| formula | space group | system | theory | result | experimental value |
|---|---|---|---|---|---|
| TaW<sub>2</sub>Mo<sub>2</sub> intermetallic | R-3m | - | DFT (r2SCAN) | unit cell dimension a 4.511 angstrom; lattice parameter c 13.75 angstrom; mass per unit volume 15.22 g/cm3; average nearest-neighbor distance ⟨d<sub>NN</sub>⟩ 2.738 angstrom; closest atom–atom distance 2.721 angstrom | - |
| TiTaRu<sub>2</sub> intermetallic | Cmmm | substitutional Fe impurity at the Ru site (FeRu) (site 1 of 2), 1 of 12 replaced | DFT (r2SCAN) | unit cell dimension a 6.210 angstrom; b lattice parameter 18.67 angstrom; lattice parameter c 3.106 angstrom; ⟨d⟩ from the doped site to its 14 NNs 2.851 angstrom; lattice volume change on a per-atom basis -0.325 % | - |
| DyCuSn intermetallic | P6<sub>3</sub>mc | - | DFT-PBEsol | unit cell dimension a 4.484 angstrom; lattice parameter c 7.246 angstrom; mass per unit volume 9.075 g/cm3; average nearest-neighbor distance ⟨d<sub>NN</sub>⟩ 2.746 angstrom; closest atom–atom distance 2.661 angstrom | - |
| KHBr<sub>2</sub> | I4/mcm | - | DFT (r2SCAN) | unit cell dimension a 7.359 angstrom; lattice parameter c 8.171 angstrom; mass per unit volume 3.001 g/cm3; average nearest-neighbor distance ⟨d<sub>NN</sub>⟩ 2.134 angstrom; average bond length from K to its 8 closest atoms 3.428 angstrom | - |
| TiMo<sub>3</sub>Se<sub>7</sub>Te | P1 | substitutional Cl impurity at the Se site (ClSe) (site 3 of 7), 1 of 14 replaced | r2SCAN+D3(BJ) | unit cell dimension a 3.354 angstrom; b lattice parameter 5.848 angstrom; lattice parameter c 13.30 angstrom; ⟨d⟩ from the doped site to its 3 NNs 2.484 angstrom; lattice volume change on a per-atom basis -1.728 % | - |
| scandium zirconium nitride (ScZrN<sub>2</sub>) | P4/mmm | - | DFT (r2SCAN) | unit cell dimension a 3.214 angstrom; lattice parameter c 4.528 angstrom | - |
| PH<sub>4</sub>I | P4/nmm | - | HSE06+D3 | unit cell dimension a 6.330 angstrom; lattice parameter c 4.622 angstrom; mass per unit volume 2.904 g/cm3; average nearest-neighbor distance ⟨d<sub>NN</sub>⟩ 1.643 angstrom; avg. interlayer spacing 4.622 angstrom | a = 6.35, c = 4.64 Å (PbO type), density = 2.9 g/cm³ |
| tin bismuth telluride (Sn<sub>3</sub>BiTe<sub>4</sub>) | R-3m | - | DFT (r2SCAN) | unit cell dimension a 4.620 angstrom; lattice parameter c 42.20 angstrom | - |